crystal  symmetry  method  remark  formation energy per atom [eV atom⁻¹]
TaTi2C  Cmmm  MS2  doubtful: it includes the strain energy of another functional's geometry  -0.39